HBr phase III (space group Cmc21) / r2SCAN+rVV10 / B/G 1.36 / compressional wave velocity 2.18 km/s / speed of sound (transverse waves) 1.33 km/s / average sound velocity 1.47 km/s / Debye temperature TD 157 K / amorphous limit of the lattice thermal conductivity 0.35 W/(m·K); vs experiment: Debye temperature = 92 K (solid, calorimetric, for 0 to 14.5 K)
NiMnV2O7 (space group C2) / r2SCAN+U / B/G 3.54 / compressional wave velocity 6.31 km/s / speed of sound (transverse waves) 2.86 km/s / average sound velocity 3.22 km/s / Debye temperature TD 417 K / amorphous limit of the lattice thermal conductivity 1.3 W/(m·K)
powellite (CaMoO4) / r²SCAN / B/G 2.08 / compressional wave velocity 5.70 km/s / speed of sound (transverse waves) 3.09 km/s / average sound velocity 3.45 km/s / Debye temperature TD 437 K / amorphous limit of the lattice thermal conductivity 1.2 W/(m·K); vs experiment: longitudinal speed of sound = 5.601 km/s (tetragonal, single crystal, 298 K, Hill average of single-crystal constants, adiabatic, ultrasonic pulse), transverse speed of sound = 3.066 km/s (tetragonal, single crystal, 298 K, Hill average of single-crystal constants, adiabatic, ultrasonic pulse), Debye temperature = 432.8 K (298 K, from elastic constants, Hill average from single-crystal elastic constants, ultrasonic pulse)
RbNa2Au3As2 (space group R-3m) / r2SCAN+rVV10 / B/G 2.15 / compressional wave velocity 2.79 km/s / speed of sound (transverse waves) 1.49 km/s / average sound velocity 1.67 km/s / Debye temperature TD 172 K / amorphous limit of the lattice thermal conductivity 0.39 W/(m·K)
AgRhTeO6 (space group P-31c) / r²SCAN / B/G 3.88 / compressional wave velocity 4.39 km/s / speed of sound (transverse waves) 1.92 km/s / average sound velocity 2.17 km/s / Debye temperature TD 280 K / amorphous limit of the lattice thermal conductivity 0.86 W/(m·K)
FeAl3 (space group P42/mnm) / r²SCAN / B/G 1.47 / compressional wave velocity 7.86 km/s / speed of sound (transverse waves) 4.70 km/s / average sound velocity 5.20 km/s / Debye temperature TD 624 K / amorphous limit of the lattice thermal conductivity 1.6 W/(m·K)
YRh3Al2 (space group P6/mmm) / r²SCAN (remark: metallic, and in good metals electrons carry most of the heat) / B/G 1.94 / compressional wave velocity 5.95 km/s / speed of sound (transverse waves) 3.28 km/s / average sound velocity 3.66 km/s / Debye temperature TD 426 K / amorphous limit of the lattice thermal conductivity 1.1 W/(m·K)
Sc3InO (space group Cmcm) / r²SCAN (remark: metallic, and in good metals electrons carry most of the heat) / B/G 1.46 / compressional wave velocity 6.22 km/s / speed of sound (transverse waves) 3.72 km/s / average sound velocity 4.12 km/s / Debye temperature TD 467 K / amorphous limit of the lattice thermal conductivity 1.1 W/(m·K)
AgGaP2S6 (space group C2) / r2SCAN+rVV10 / B/G 1.87 / compressional wave velocity 4.14 km/s / speed of sound (transverse waves) 2.31 km/s / average sound velocity 2.58 km/s / Debye temperature TD 280 K / amorphous limit of the lattice thermal conductivity 0.65 W/(m·K)
BaMg9Pd3 (space group C2/m) / r²SCAN (remark: metallic, and in good metals electrons carry most of the heat) / B/G 2.62 / compressional wave velocity 4.34 km/s / speed of sound (transverse waves) 2.18 km/s / average sound velocity 2.45 km/s / Debye temperature TD 263 K / amorphous limit of the lattice thermal conductivity 0.63 W/(m·K)
Ta2CTe2 (space group R-3m) / r2SCAN+rVV10 (remark: metallic, and in good metals electrons carry most of the heat) / B/G 1.99 / compressional wave velocity 3.10 km/s / speed of sound (transverse waves) 1.70 km/s / average sound velocity 1.90 km/s / Debye temperature TD 208 K / amorphous limit of the lattice thermal conductivity 0.49 W/(m·K)
CoPt (space group P4/nmm) / r²SCAN (remark: metallic, and in good metals electrons carry most of the heat) / B/G 2.61 / compressional wave velocity 4.77 km/s / speed of sound (transverse waves) 2.40 km/s / average sound velocity 2.69 km/s / Debye temperature TD 339 K / amorphous limit of the lattice thermal conductivity 0.95 W/(m·K)
ReSi2O3(PO4)3 (space group P-1) / r²SCAN / B/G 0.99 / compressional wave velocity 5.21 km/s / speed of sound (transverse waves) 3.42 km/s / average sound velocity 3.74 km/s / Debye temperature TD 469 K / amorphous limit of the lattice thermal conductivity 1.2 W/(m·K)
YNiF5 (space group C2/c) / r2SCAN+U / B/G 2.57 / compressional wave velocity 6.14 km/s / speed of sound (transverse waves) 3.11 km/s / average sound velocity 3.49 km/s / Debye temperature TD 428 K / amorphous limit of the lattice thermal conductivity 1.2 W/(m·K)
Ca3MgGa3 (space group Cmcm) / r²SCAN (remark: metallic, and in good metals electrons carry most of the heat) / B/G 1.69 / compressional wave velocity 4.75 km/s / speed of sound (transverse waves) 2.73 km/s / average sound velocity 3.03 km/s / Debye temperature TD 306 K / amorphous limit of the lattice thermal conductivity 0.65 W/(m·K)
CrH2 (space group I4/mmm) / r²SCAN (remark: metallic, and in good metals electrons carry most of the heat) / B/G 1.60 / compressional wave velocity 6.42 km/s / speed of sound (transverse waves) 3.75 km/s / average sound velocity 4.16 km/s / Debye temperature TD 656 K / amorphous limit of the lattice thermal conductivity 2.2 W/(m·K)
Ca4Ag3Si (space group R-3m) / r²SCAN (remark: metallic, and in good metals electrons carry most of the heat) / B/G 1.76 / compressional wave velocity 4.18 km/s / speed of sound (transverse waves) 2.38 km/s / average sound velocity 2.64 km/s / Debye temperature TD 271 K / amorphous limit of the lattice thermal conductivity 0.59 W/(m·K)
MoSeS (space group P-3m1) / r2SCAN+rVV10 / B/G 1.46 / compressional wave velocity 4.17 km/s / speed of sound (transverse waves) 2.49 km/s / average sound velocity 2.76 km/s / Debye temperature TD 306 K / amorphous limit of the lattice thermal conductivity 0.71 W/(m·K)
AgAuTa2S4 (space group P-3m1) / r²SCAN (remark: metallic, and in good metals electrons carry most of the heat) / B/G 2.74 / compressional wave velocity 4.32 km/s / speed of sound (transverse waves) 2.14 km/s / average sound velocity 2.40 km/s / Debye temperature TD 269 K / amorphous limit of the lattice thermal conductivity 0.68 W/(m·K)
CaCrO4 (space group I41/amd) / r²SCAN / B/G 2.55 / compressional wave velocity 6.18 km/s / speed of sound (transverse waves) 3.14 km/s / average sound velocity 3.52 km/s / Debye temperature TD 438 K / amorphous limit of the lattice thermal conductivity 1.2 W/(m·K)
Th2Au (space group I4/mcm) / r²SCAN (remark: metallic, and in good metals electrons carry most of the heat) / B/G 3.43 / compressional wave velocity 2.98 km/s / speed of sound (transverse waves) 1.37 km/s / average sound velocity 1.54 km/s / Debye temperature TD 151 K / amorphous limit of the lattice thermal conductivity 0.35 W/(m·K)
Hf4S (space group P2/c) / r²SCAN (remark: metallic, and in good metals electrons carry most of the heat) / B/G 1.88 / compressional wave velocity 4.22 km/s / speed of sound (transverse waves) 2.35 km/s / average sound velocity 2.62 km/s / Debye temperature TD 282 K / amorphous limit of the lattice thermal conductivity 0.65 W/(m·K)
Ba6PtAu (space group P-31c) / r²SCAN (remark: metallic, and in good metals electrons carry most of the heat) / B/G 1.76 / compressional wave velocity 2.22 km/s / speed of sound (transverse waves) 1.26 km/s / average sound velocity 1.40 km/s / Debye temperature TD 112 K / amorphous limit of the lattice thermal conductivity 0.19 W/(m·K)
Ca2Cu3O5 (space group Cmmm) / r²SCAN / B/G 2.29 / compressional wave velocity 6.39 km/s / speed of sound (transverse waves) 3.36 km/s / average sound velocity 3.76 km/s / Debye temperature TD 492 K / amorphous limit of the lattice thermal conductivity 1.4 W/(m·K)